When a Pca2_1 ZrO2 (101) slab in vacuum (8 cation layers) (bulk polarization along c, pristine surfaces) is calculated with PBEsol on r²SCAN+rVV10 geometries (remark: not checked against measurements; it may have no barrier to the lower form; only metastable), the E_vac(P+ face) − E_vac(P− face) is -1.52 eV.
We ran r²SCAN on r²SCAN+rVV10 geometries on a free-standing (011) film of 8 cation layers cut from polar orthorhombic (Pca21) Hf0.5Zr0.5O2 (polar axis c, Hf and Zr in alternate planes, with 2 × (OH⁻ added on the positive face and H⁺ added on the negative face) per 37 Å² cell) (remark: not checked against measurements; sensitive to the arrangement of H) and found that its E_vac(P+ face) − E_vac(P− face) is 0.85 eV.
We ran PBEsol on r²SCAN+rVV10 geometries on a Pca2_1 HfO2 (101) slab in vacuum (8 cation layers) (polar c axis, 1×2 supercell, 1 OH⁻ adsorbed on the positive surface and as many H⁺ on the negative surface per 73 Å² cell) (remark: not checked against measurements; sensitive to the arrangement of H) and found that its E_vac(P+ face) − E_vac(P− face) is -0.86 eV.